{"compound": "elemental ruthenium", "space_group": "P63/mmc, hexagonal", "system": "substitutional-interstitial Mo-H pair (Mo on the Ru site), 96-site cell, d_pair = 4.51 Å, 1 host neighbor in common, CN(H–Ru) = 6", "method": "RPBE on rescaled r2SCAN geometries", "remark": "not checked against measurements", "binding energy Eb (positive values indicate an attractive interaction) [eV]": 0.009}
{"compound": "molybdenum", "space_group": "Im-3m, cubic", "system": "pair of substitutional Al and S atoms on the Mo sublattice, cell with 108 lattice sites, actual separation 3.07 Å, nominal site separation 3.15 Å, 4 mutual host neighbours", "method": "r2SCAN meta-GGA", "remark": "this method missed its lab check on indium's pairs in Cu and Ag; may not be converged with the k-mesh", "binding energy Eb (positive values indicate an attractive interaction) [eV]": -0.126}
{"compound": "Cu", "space_group": "Fm-3m", "system": "Mo-Mo pair (Mo on Cu's site), 108-site supercell, 2.37 Å apart, on lattice sites 2.53 Å apart, sharing 4 host neighbours", "method": "r2SCAN meta-GGA", "remark": "this method missed its lab check on indium's pairs in Cu and Ag; the interaction reaches far, so further shells and periodic images may matter", "binding energy Eb (positive values indicate an attractive interaction) [eV]": 1.133}